{"formula": "chalcopyrite CuInSe2", "xc": "PET-OMat-S (machine-learned potential)", "average lattice thermal conductivity at room temperature [W m⁻¹ K⁻¹]": 5.512, "lattice thermal conductivity perpendicular to the c axis at room temperature [W m⁻¹ K⁻¹]": 5.563, "c-axis lattice thermal conductivity at room temperature [W m⁻¹ K⁻¹]": 5.409, "isotropic average of the lattice thermal conductivity tensor at room temperature in the absence of isotopic disorder [W m⁻¹ K⁻¹]": 5.538, "observed": "thermal conductivity = 3.7 W/(m K) (chalcopyrite, 300 K), thermal conductivity = 0.086 W/(cm K) (273 K)"}
{"formula": "Cs2LiScCl6", "sg": "P-3m1", "xc": "DFT (PBEsol)", "electron effective mass [m₀]": 2.76}